Calculated properties

elemental iron (space group Fm-3m, cubic), +2.4% shear deformation between [001] and [110] by DFT-r2SCAN (remark: doubtful) → shear stress -0.785 GPa